Calculated properties

[DFT (r2SCAN)] Zr3GeSi(021) slab (space group Cmmm, #65): surface energy σ = 1.93 J m-2